DFT results

| compound | system | method | remark | desorption energy of the etch product [eV] |
|---|---|---|---|---|
| LaCl3(10-10) | reaction La(dmpe)* + 3 Cl* → La vacancy + LaCl3(dmpe)(g) (dmpe = 1,2-bis(dimethylphosphino)ethane) at a top La atom (originally bonded to 8 Cl), 1.96 nm² cell | rev-vdW-DF2//r2SCAN+rVV10 | not checked against measurements | 4.65 |
| F-covered monoclinic HfO2(-111), 18.3 F atoms/nm² | reaction Hf(THF)* + 4 F* → Hf vacancy + HfF4(THF)(g) at a top Hf atom (originally bonded to 6 F; already out on the surface, 6.3 Å from its lattice site), reconstructed surface, 1.31 nm² cell | RPBE//r2SCAN+rVV10 | not checked against measurements; a state may be metastable; the surface has many rebuilt forms, and lower ones may exist; the surface is metastable, as it has a lower form | 0.36 |